Computed values

Q: What does HSE06-D3(BJ)//r2SCAN+rVV10 give for the etch step CF3I(g) → CF3 (on 1 O and 1 Ti) + I (on 1 Ti) (CF3I breaking its C-I bond) on bare (101)-oriented anatase TiO2 surface (1.16 nm² cell) (remark: not checked against measurements)?
A: The energy barrier from the adsorbed reactants to the transition state is 2.37 eV, the energy of the transition state with respect to the infinitely separated reactants is 1.74 eV, the reverse barrier height is 3.16 eV and the overall barrier height (largest energy of any state relative to any preceding state) is 2.37 eV.

Task: estimate the DFT (r2SCAN) result for Al on the B site neighboring a N antisite on the B site (AlB–NB) in h-BN (at the measured lattice, charge 0, atom: N with 3 N at 1.42 to 1.50 Å, part of the defect).
Answer: ground-state Bader charge of N 0.01 e and shift in the QTAIM atomic charge of N from its value in the defect-free crystal 2.23 e

Q: What does DFT (PBEsol) give for the band of the bend of OH bonded to Si (the highest in wavenumber of 3 such; one mode per cell) at the reacting site before the step Zr-O-H* + HfCl4 → Zr-O-HfCl3* + HCl (earlier: ZrCl4 binds at O-H and loses Cl as HCl, then H2O replaces the grafted group's Cl with OH, releasing HCl (three times)) on OH-terminated α-cristobalite SiO2(101) with 4.9 single Si-OH groups per nm² (1.6 nm² cell) (remark: not checked against measurements)?
A: The out-of-plane IR intensity per cell is 27 km/mol.

Q: What does binary-encounter-Bethe (BEB) theory on G0W0 levels//ωB97X-D3(BJ) give for gaseous CoI(CO)2 (name: dicarbonyliodocobalt) (remark: not checked against measurements)?
A: The total electron impact ionisation cross-section at 70 eV is 14.6 Å², the total electron impact ionisation cross-section at 100 eV is 14.5 Å², the total electron impact ionisation cross-section at 200 eV is 12.2 Å², the total electron impact ionisation cross-section at 500 eV is 7.67 Å² and the total electron impact ionisation cross-section at 1000 eV is 4.80 Å².

Q: What does r2SCAN+rVV10 give for an N atom (bonded to 2 C and Hf, and to Zr of the surface; one of 2 alike) of intact adsorbed Hf(NEtMe)4 on hydroxylated monoclinic ZrO2(-111) surface (4.5 bridging OH/nm²) (coverage 0.75 per nm²) (remark: at best metastable, as a reacted form is lower; a bond of the surface opens)?
A: The shortest N-C bond distance is 1.48 Å, the length of the longest nitrogen–carbon bond is 1.49 Å, the r(N-Hf) is 2.36 Å, the adsorbate–surface N–Zr bond length is 2.41 Å and the vertical distance above the highest heavy atom of the adsorbate-free surface is 1.3 Å.

Task: estimate the optB88-vdW//rev-vdW-DF2 result for the surface reaction CH3OH* → CH3* + OH* on Mo(321) precovered with 1.2 PhEt/nm² (1.67 nm² cell, PhEt: ethylbenzene) (remark: the same calculation in rev-vdW-DF2 missed its lab check on clean surfaces' barriers; any barrier to entering the layer is left out).
Answer: TS energy vs. gas-phase reactant -0.18 eV

Q: What does DFT (r2SCAN) give for Ru at the Σ3 (111)[1-10] symmetric tilt grain boundary (coherent twin) in fcc Rh (substituting for Rh, 5.33 solute atoms per nm²) (remark: the solute's site lies off the boundary plane)?
A: The nearest-neighbor Ru-Rh distance (shortest) is 2.66 Å, the Ru solute Bader net charge is 0.23 e and the increase in normal expansion over the pure, solute-free grain boundary is -0.01 Å.

Q: What does LAK on r2SCAN geometries give for F-43m BP with [S_P] = 1.3×10²¹ cm⁻³ (3.12% of P sites) (periodic array of neutral dopants, at the undoped r2SCAN lattice, no spin-orbit coupling) (remark: the same calculation in HSE06 missed its lab check)?
A: The optical effective mass for the same electron doping modeled by a rigid Fermi-level shift in the undoped host is 0.416 m_e and the unscreened ħω_p (undoped host, rigid bands, same electron concentration) is 2.11 eV.

Task: estimate the harmonic transition-state theory on r2SCAN+rVV10//rev-vdW-DF2 result for the reaction CH3CH2I* → CH2CH2I* + H* on Ir(111) precovered with 7.8 CO per nm² (1.03 nm² cell) (remark: the same calculation in rev-vdW-DF2 missed its lab check on clean surfaces' barriers; the barrier may be too high, as the path starts above the reactants' lowest state; the layer rearranges into a higher form than its reference, and a lower one may exist).
Answer: decadic logarithm of the reactive sticking coefficient at 300 °C in the absence of blocking by the layer -8.8

Task: estimate the r2SCAN+rVV10 result for a gain peak (mostly the antisymmetric C-H stretch of CH3 bonded to O) in the infrared difference spectrum (after less before, reacting groups only, field normal to the surface, 20 cm-1 line width) of the step O-H* + SiPh(OMe)3 → O-SiPh(OMe)2* + MeOH on hydroxylated α-Al2O3(0001) slab bearing 15.3 bridging OH per square nanometer of surface (1.4 nm² cell) (remark: not checked against measurements; the product may have lower forms).
Answer: IR intensity gain per cell, expressed as a single line of equal peak height 15 km/mol

Q: What does r2SCAN on HSE06 geometries give for Hf on the Al site neighboring Ti on the Al site (HfAl–TiAl) in wurtzite AlN (P63mc, No. 186) (charge -1, spin 3/2, about C1 symmetry, nucleus: Al with 4 N at 1.82 to 1.91 Å, 3.18 Å from the atom with the most spin) (remark: the ground state is unsure)?
A: The quadrupole coupling constant CQ(²⁷Al) is -4.32 MHz and the local spin population from Voronoi analysis is 0.013 electrons.

Q: What does HSE06 (relaxed in HSE06) give for low-density amorphous InGaZnO4 (mass density 4.75 g/cm³) containing an O_i defect (at a site where it rests at charge 0 as a peroxide ion, with O bonded to Ga at 1.90 Å, In at 2.28 Å, and O bonded to Zn at 2.15 Å, In at 2.25 Å, In at 2.26 Å) (remark: a learned potential made the glass; not checked against measurements, and a related check on crystals missed; one site in one model; includes a lasting rearrangement of the glass; a lower form of another sort isn't counted)?
A: The charge-state transition level (0/−) under the CBM is 0.84 eV, the charge-state transition level (−/2−) under the CBM is 1.85 eV and the charge-state transition level (−/2−) referenced to the VBM is 0.78 eV.

Q: What does DD-r2SCAN give for C on the O site neighboring Hf on the Ga site (CO–HfGa) in β-Ga2O3 (C2/m, No. 12) (in its lowest form at each charge) (remark: not checked against measurements)?
A: The lowest principal value of the elastic dipole tensor for q = -1, EF = E_VBM (positive = expansive) is 18.7 eV, the elastic dipole P_mid (intermediate eigenvalue, positive for outward expansion of the crystal), charge -1, EF = VBM is 21.1 eV and the most positive principal value of the elastic dipole tensor for charge state -1, Fermi level pinned at the VBM (positive for an expansive defect) is 24.4 eV.

Q: What does ωB97M-V//ωB97X-D3(BJ) give for gaseous Fe(CO)5 (name: pentacarbonyliron)?
A: The Fe 3d character of the excess-electron orbital in the fragmented anion is 51 %, the C 2p character of the excess-electron orbital in the fragmented anion is 25 %, the O 2p character of the excess-electron orbital in the fragmented anion is 17 % and the rms radius of the added electron's orbital after fragmentation of the anion is 1.7 Å.

Q: What does LAK on r2SCAN geometries give for an O atom (neighbours Zn at 1.97 Å (which has 4 O), Zn at 1.98 Å (4 O), Zn at 2.02 Å (3 O), Zn at 2.05 Å (4 O); 3.86 Å from the defect) at an O vacancy holding one H (charge 0; as H on metal; the missing O was bonded to 1 Ga and 3 Zn; nearest metals Zn at 1.7 Å, Zn at 2.0 Å, Zn at 2.1 Å, Ga at 2.2 Å and Zn at 3.3 Å) in gallium zinc oxide (amorphous, 1 Ga per 2 Zn) (remark: a learned potential made the glass; this form is never the stable one in HSE06)?
A: The spin-up minus spin-down s-electron count in the atomic PAW sphere is 0.004 electrons and the p-projected spin density integrated over the atomic PAW sphere is 0.035 electrons.

Task: estimate the r2SCAN on HSE06 geometries result for Hf on the La site neighboring Zr on the La site (HfLa–ZrLa) in hexagonal La2O3 (charge +1, spin 1/2, about Cs symmetry, nucleus: O with 1 Zr at 2.05 Å and 3 La at 2.44 to 2.80 Å, part of the defect, 2.05 Å from the atom with the most spin) (remark: this charge is never the stable one).
Answer: eQV_zz/h at the ¹⁷O nucleus 0.82 MHz and local spin population from Voronoi analysis 0.014 electrons

Q: What does HSE06 on r2SCAN geometries give for an O atom (bonded to 1 In and 2 Ga; 3.05 Å from the defect) at interstitial H (charge -1; as H on metal; nearest metals In at 1.8 Å, In at 3.0 Å, Ga at 3.1 Å, Ga at 3.2 Å and Ga at 3.2 Å) in amorphous In-Ga-Zn oxide (In:Ga:Zn = 1:4:1) (remark: such values missed their lab check; a learned potential made the glass; usually not the lowest form at this charge; includes a lasting rearrangement of the glass)?
A: The electric quadrupole coupling constant C_Q of the O-17 nucleus is 4.10 MHz.

Task: estimate the DFT (r2SCAN) result for O diffusion along the coincidence interface of Ir(111) with Ta-terminated WC-type TaN(0001) (matched at 16:13 surface cells, rotated by 13.9°, TaN strained by 2.7% and 2.7%) (remark: this method missed its lab check; an idealized interface).
Answer: activation energy for migration of interstitial O along [-101] 2.82 eV and activation energy for migration of interstitial O along [1-21] 2.82 eV

Q: What does HISS give for oxygen vacancy (V_O) in amorphous indium gallium zinc oxide with In:Ga:Zn = 5:1:3 (remark: a learned potential made the glass; not checked against measurements; some of its traps are shallow in r2SCAN, and may ionise in a larger cell)?
A: The standard deviation among samples of the (+2/0) adiabatic transition level, each charge's most stable site is 0.17 eV.

Task: estimate the HSE06 on r2SCAN geometries result for an O atom (bonded to 2 Ga and 1 Zn at 1.82 to 2.09 Å) in amorphous In-Ga-Zn oxide (In:Ga:Zn = 2:3:1) (defect-free, quenched sample 5) (remark: such values missed their lab check; a learned potential made the glass).
Answer: electric quadrupole coupling constant C_Q of the O-17 nucleus 5.00 MHz

Q: What does DFT (r2SCAN) give for HfSi2(110) (Cmcm, No. 63) (C49 structure, axes c < a < b, 17.7 Å slab, relaxed in the 1×1 cell, cut between atomic planes 0.70 Å apart, with Si outermost on both sides, on one of the slab's two faces, for the Hf atom 1.97 Å below the outermost atom) (remark: r2SCAN probably overstates the clean faces' magnetism; may depend on the slab's thickness; the slab may have begun to change phase, so it may depend on the thickness)?
A: The atomic displacement along the outward surface normal from the bulk-truncated position is -0.05 Å, the in-plane shift Δr∥ from the bulk lattice site is 0.01 Å, the QTAIM atomic charge is 1.45 e, the shortest Hf-Si interatomic distance is 2.646 Å and the atomic moment μat is 0.00 μ_B.

Q: What does ωB97M-V/SMD//B3LYP-D4 give for TS3 for H2SO5 oxidation of the Si–Ge bond in SiH(GeH3)(OH)–GeH3, a SiGe cluster model, in aqueous solution (3 further explicit waters, etchant at 1 mol/L, its parts already together, multistep oxidation; at this point: Si-O forms, Ge-O forms, Si-Ge breaks, O-O breaks and H transfer) (remark: probably too high, as this functional overestimates saddles with a long O-O bond)?
A: The Si(central)–Ge(leaving) Wiberg index is 0.72, the intrinsic atomic orbital (IAO) charge on the Si center is 0.81 e, the IAO partial charge of the leaving germanium atom is 0.28 e and the forming-bond Si–O Wiberg index is 0.07.

Q: What does rev-vdW-DF2 give for Mo(N(CH3)2)4(NH3)* → Mo(N(CH3)2)4(NH2)* + H* on Mo/N-terminated β-Mo2N(001) (remark: this method missed its lab check; the barrier may be far too high, as the path may not begin at the reactant's lowest pose; only an estimate, as no saddle converged)?
A: The activation energy from the adsorbed reactant is 0.40 eV.

Q: What does hybrid DFT (HSE06) give for Sc on the Hf site neighboring Ta on the Hf site (ScHf–TaHf) in ferroelectric orthorhombic HfO2 (charge -1, spin 1/2, about C1 symmetry, nucleus: O with 1 Ta at 2.13 Å and 3 Hf at 2.13 to 2.24 Å, 2.13 Å from the atom with the most spin) (remark: the electron may be partly the host's own)?
A: The isotropic hyperfine parameter a for ¹⁷O is 1.22 MHz, the ¹⁷O anisotropic HFCC A_aniso (A∥ = A_iso + 2A_aniso) is -3.62 MHz, the eQV_zz/h at the ¹⁷O nucleus is 0.93 MHz, the asymmetry of the EFG tensor is 0.74, the local spin population from Voronoi analysis is 0.040 electrons and the p-projected spin magnetization within the atom's PAW sphere is 0.007 electrons.

Q: What does hybrid DFT (HSE06) give for a missing N atom with added O near the SiO2/Si3N4 interface (1.8 Å into the amorphous Si3N4 from interface 1) (remark: one site in one model; this method missed its lab check)?
A: The isotropic part of the 29Si hyperfine tensor at the atom with the largest spin, charge state 0 is -808.9 MHz.

Q: What does ωB97M-V/C-PCM//B3LYP-D4 give for the aqueous cleavage of the Ti-O bond of Ti(OH)F2-OTi(OH)3 (a cluster model of TiO2) by HF with H3O⁺ (3 further explicit waters, etchant at 1 mol/L, its parts already together, a path on which the metal first binds the new group) (remark: this method missed its lab check; includes the metal's uptake of water; the metal may hold too few waters; forms with a further bridge, which can be much lower, were left out)?
A: The relative Gibbs energy of the post-reaction complex (25 °C, separated reactants as zero) is -82.1 kJ/mol.

Q: What does r2SCAN+rVV10 give for a free-standing rock-salt (Fm-3m) MgO(100) slab with 7 cation layers (3×3 cell, bare, doped with 1 Zn for Mg per 79 Å² cell, dopants in the second cation layer) (remark: not checked against measurements)?
A: The mean doping-induced bond-vector change in cation layer 7 from the dopant-side face is 0.00 Å.

Task: estimate the r2SCAN molecular dynamics result for one impact of a neutral 25 eV Ar atom on initially bare W(110), after adding 14.2 F per nm² (incident along the normal, aimed at a point 0.1 Å from the highest W atom, on a line that passes 1.27 Å from F 1.6 Å above the top and 1.48 Å from F 1.6 Å above the top, slab at 0 K, depths below the host's highest atom, negative above it) (remark: one trajectory, not a mean).
Answer: slab kinetic energy at 1.2 fs 0.00 eV, slab kinetic energy at 7.1 fs 0.00 eV, slab kinetic energy at 13 fs 0.05 eV, slab kinetic energy at 20.4 fs 1.99 eV, slab kinetic energy at 31.1 fs 4.83 eV and slab kinetic energy at 35.6 fs 10.23 eV

Task: estimate the B3LYP-D4/C-PCM result for intermediate, Ta-N cleavage in TaO(OH)2-NHTaO(OH)2 by HCl (aq), oxidized Ta-nitride surface cluster model (3 further explicit waters, etchant at 1 mol/L, its parts already together, a path on which the metal first binds the new group; at this point: with the bond whole and a new group other than water on the metal).
Answer: r(Ta–N_leaving) 2.203 Å, Ta-Cl bond length (entering group) 2.474 Å and angle of the new bond relative to the bond to the leaving group 165 deg

Task: estimate the DFT (r2SCAN) result for Na on the Mg site neighboring Ti on the Mg site (NaMg–TiMg) in MgO (Fm-3m, No. 225) (in its lowest form at each charge) (remark: not checked against measurements).
Answer: lowest principal value of the elastic dipole tensor for q = +1, EF = E_VBM (positive = expansive) 4.5 eV, elastic dipole P_mid (intermediate eigenvalue, positive for outward expansion of the crystal), charge +1, EF = VBM 6.4 eV and most positive principal value of the elastic dipole tensor for charge state +1, Fermi level pinned at the VBM (positive for an expansive defect) 6.5 eV

Q: What does r2SCAN+rVV10 give for tetragonal P42/nmc Hf0.25Zr0.75O2 with Mg substituting 6.25% of the cation sites and charge-compensating vacancies on 3.12% of the O sites (stress-free, one quasi-random Zr23Hf7Mg2O62 cell)?
A: The ECN of O is 3.4 and the mean bond length around O is 2.144 Å.

Q: What does RPBE ΔSCF on r2SCAN+rVV10 geometries give for a C atom (bonded to 3 H and C) of intact adsorbed EtOH on uncovered (111) face of platinum (coverage 0.94 per nm²) (remark: not checked against measurements)?
A: The core-level C 1s binding-energy shift (relative to C bonded to 3 H and C in gaseous EtOH, after adding the adsorbate-free surface's work function) is -1.03 eV.